{"formula": "CuCdAlTe3", "sg": "C2221", "xc": "DD-r2SCANH with spin-orbit coupling", "difference between the lowest direct and fundamental band gaps (E_dir − E_g) in DD-r2SCANH [eV]": 0.00}
{"formula": "Ba2NdTaO6", "sg": "Fm-3m", "xc": "DD-r2SCANH", "remark": "4f levels left out", "difference between the lowest direct and fundamental band gaps (E_dir − E_g) in DD-r2SCANH [eV]": 0.00}
{"formula": "chalcopyrite CuGaSe₂", "xc": "DD-r2SCANH with spin-orbit coupling", "difference between the lowest direct and fundamental band gaps (E_dir − E_g) in DD-r2SCANH [eV]": 0.00}
{"formula": "BaGa2GeSe6", "sg": "P1", "xc": "DD-r2SCANH with spin-orbit coupling", "difference between the lowest direct and fundamental band gaps (E_dir − E_g) in DD-r2SCANH [eV]": 0.18}
{"formula": "YAgTe2", "sg": "P-421m", "xc": "DD-r2SCANH with spin-orbit coupling", "difference between the lowest direct and fundamental band gaps (E_dir − E_g) in DD-r2SCANH [eV]": 0.03}
{"formula": "orthorhombic Ba₃Sm₂WO₉", "sg": "Immm", "xc": "DD-r2SCANH", "remark": "4f levels left out", "difference between the lowest direct and fundamental band gaps (E_dir − E_g) in DD-r2SCANH [eV]": 0.00}
{"formula": "tetragonal Rb₂CdSnTe₄", "sg": "I4̄2m", "xc": "DD-r2SCANH with spin-orbit coupling", "difference between the lowest direct and fundamental band gaps (E_dir − E_g) in DD-r2SCANH [eV]": 0.48}
{"formula": "orthorhombic CaHfO₃", "xc": "DD-r2SCANH with spin-orbit coupling", "difference between the lowest direct and fundamental band gaps (E_dir − E_g) in DD-r2SCANH [eV]": 0.00}
{"formula": "double perovskite Sr₂CaMoO₆", "xc": "DD-r2SCANH with spin-orbit coupling", "difference between the lowest direct and fundamental band gaps (E_dir − E_g) in DD-r2SCANH [eV]": 0.04}
{"formula": "LaLuO3", "sg": "Pnma", "xc": "DD-r2SCANH with spin-orbit coupling", "difference between the lowest direct and fundamental band gaps (E_dir − E_g) in DD-r2SCANH [eV]": 0.08}
{"formula": "Sc4Ti3O12", "sg": "P-1", "xc": "DD-r2SCANH", "difference between the lowest direct and fundamental band gaps (E_dir − E_g) in DD-r2SCANH [eV]": 0.00}
{"formula": "Sr4Ti3O10", "sg": "I4/mmm", "xc": "DD-r2SCANH with spin-orbit coupling", "difference between the lowest direct and fundamental band gaps (E_dir − E_g) in DD-r2SCANH [eV]": 0.32}
{"formula": "triclinic RbLiS₂O₇", "sg": "P1̄", "xc": "DD-r2SCANH with spin-orbit coupling", "difference between the lowest direct and fundamental band gaps (E_dir − E_g) in DD-r2SCANH [eV]": 0.00}
{"formula": "tetragonal ordered BeSn₀.₅Ge₀.₅P₂", "sg": "I4̄", "xc": "DD-r2SCANH with spin-orbit coupling", "difference between the lowest direct and fundamental band gaps (E_dir − E_g) in DD-r2SCANH [eV]": 0.27}
{"formula": "InAlN2", "sg": "Pmc21", "xc": "DD-r2SCANH with spin-orbit coupling", "difference between the lowest direct and fundamental band gaps (E_dir − E_g) in DD-r2SCANH [eV]": 0.00}
{"formula": "Cu2ZnSiS4", "sg": "Pc", "xc": "DD-r2SCANH with spin-orbit coupling", "difference between the lowest direct and fundamental band gaps (E_dir − E_g) in DD-r2SCANH [eV]": 0.00}